Computed values

| Compound | Symmetry | System | Method | Remark | Result |
|---|---|---|---|---|---|
| Ca₅Ge₃O₁₁ | P1̄ | Ca_Ge, site 2i at 0.45 0.43 0.27 | DD-RSH-CAM | - | charge-state transition level (3+/2+) referenced to the VBM 1.73 eV; charge-state transition level (3+/2+) under the CBM 5.42 eV; charge-state transition level (2+/0) referenced to the VBM 3.06 eV; charge-state transition level (2+/0) under the CBM 4.09 eV; charge-state transition level (0/−) referenced to the VBM 3.30 eV; charge-state transition level (0/−) under the CBM 3.85 eV |
| AuGaS₂ | Cc | Cl_S, site 4a at 0.26 0.17 0.77 | r2SCAN with HSE06 band edges | further charges may be stable | charge-state transition level (+/−) referenced to the VBM 1.30 eV; charge-state transition level (+/−) under the CBM 0.85 eV |